Calculated properties

compound  space group  system  method  remark  result
amorphous indium-gallium oxide (1:1 In:Ga)  -  O atom (bonded to 1 In and 2 Ga at 1.84 to 2.12 Å), melt-quench model no. 1, without defects  r2SCAN with semicore states  such values missed their lab check; a learned potential made the glass  NQCC C_Q for ¹⁷O 3.70 MHz
ditantalum nitride (Ta2N)  P-31m, no. 162  diffusion of interstitial Cl, kick-out configuration with Cl in place of N at the energy minimum, taken at the highest saddle for 3D migration, with 4 Ta and 3 N around Cl  r²SCAN  -  Cl Bader charge -0.86 e; volume of the Cl atom's Bader basin 13.9 Å3
low-density amorphous InGaZnO4 (4.75 g/cm³)  -  Ga atom (bonded to 4 O; 3.17 Å from the defect) at interstitial H (charge -1; as H on metal; nearest metals Ga at 1.5 Å, In at 3.0 Å, Ga at 3.2 Å, Ga at 3.4 Å and Ga at 3.5 Å)  r²SCAN  such values missed their lab check; a learned potential made the glass; usually not the lowest form at this charge  ⁷¹Ga quadrupolar coupling constant C_Q 23.6 MHz; electric field gradient asymmetry parameter 0.48
cubic SrTiO3  Pm-3m  interstitial Si  HSE06 + a hydrogenic model with r2SCAN's band mass  a lower state may be missing; the host's gap is unsure; this method missed its lab check  (4+/3+) level relative to the valence band maximum 3.31 eV; (4+/3+) level's depth below the conduction band minimum 0.02 eV; (3+/2+) level relative to the valence band maximum 3.33 eV; (3+/2+) level's depth below the conduction band minimum 0.00 eV; (2+/+) level relative to the valence band maximum 3.33 eV; (2+/+) level's depth below the conduction band minimum 0.00 eV
Si dangling bond back-bonded to three Si atoms near the HfO2/Si(001) interface  -  0.7 Å into the Si from interface 2, the lower (001) face of Si against HfO2, total charge 0, reaction: Si• + H2O → Si-OH + H  HISS + transition-state theory with a kT/h prefactor  one path at one site in one model; the molecule starts bonded to another atom; the released atom ends up bonded, not free; an end point may not be fully relaxed; more than one step, with one saddle converged; not checked against measurements  log10(k_forward [s⁻¹]), ZPE included, at 125 °C 8.5; log10(k_forward [s⁻¹]), ZPE included, at 400 °C 10.5
diamond cubic silicon  Fd-3m, no. 227  F_i–Zn_Si, charge +1, spin 1, about Cs symmetry, nucleus: Si with 4 Si at 2.34 to 2.36 Å, 6.81 Å from the atom with the most spin, mean of 2 alike  HSE06  the ground state is unsure; not fully relaxed; sensitive to the k-mesh; the isotropic part lacks core polarization  ²⁹Si a_iso -6.48 MHz; axial component b of the ²⁹Si hyperfine tensor (A∥ = a + 2b) -2.80 MHz
bare TiN(100) surface  -  reaction Ru(chd)(CO)3 → Ru(chd)(CO)2* + CO* (Ru(chd)(CO)3 = tricarbonyl(1,3-cyclohexadiene)ruthenium) at a full inhibitor layer of acetic acid (bound by AcOH → C2H3O2* + ½ H2; 5.6 per nm²), less one molecule per cell,, 1.78 nm² supercell, gas pressure 10 Pa  transition-state theory on r2SCAN+rVV10  not checked against measurements; from a constrained structure, not a true saddle; with estimated vibrations  Arrhenius parameter Ea for the rate constant from the adsorbed state at 250 °C 1.47 eV; log10 of the frequency factor for reaction of the adsorbed molecule in s⁻¹ at 250 °C 13.1; log10 of the first-order rate constant for reaction of the adsorbed species, in s⁻¹, at 250 °C -1.1; log10 of the forward turnover frequency in s⁻¹ at 250 °C, neglecting the reverse reaction -4.5
gaseous Rh(C2H4)Cp  -  -  PBE0-D3(BJ)//ωB97X-D3(BJ)  -  singlet–triplet energy difference (triplet minus singlet) 26.4 kJ mol⁻¹